Simulation summary

We ran PET-OMat-S+D3(BJ) (machine-learned potential) on SrCa5Se6 (strontium calcium selenide) in #12 and found that its heat of formation is -2.1 eV/atom.
We ran optB86b-vdW on PdPtNi2Si4 (palladium platinum nickel silicide) in #6 (remark: doubtful: it includes the strain energy of another functional's geometry) and found that its heat of formation is -0.5 eV/atom.
We ran LDA on RuBiO4 in Cmcm (remark: doubtful: it includes the strain energy of another functional's geometry) and found that its heat of formation is -1.4 eV/atom.
We ran LDA on intermetallic MgSc3In2 in #123 (remark: doubtful: it includes the strain energy of another functional's geometry) and found that its heat of formation is -0.4 eV/atom.